| crystal | symmetry | case | functional | remark | surface energy [J/m2] |
|---|---|---|---|---|---|
| Ca3TeO6 (calcium orthotellurate) | P2_1/c | (100) surface | r2SCAN meta-GGA | perhaps lowered by a distortion | 1.3 |